{"compound": "H at an O vacancy site in amorphous In W oxide with In and W in the atomic ratio 14:1", "system": "mean of the values at the individual sites", "method": "HISS", "remark": "a learned potential made the glass; not checked against measurements; only 6 of 12 sites gave a value", "ΔE per H for filling the vacancy from H₂(g), q = +2 (empty) → +1 (filled), EF = E_CBM (negative = favorable) [eV]": -0.10}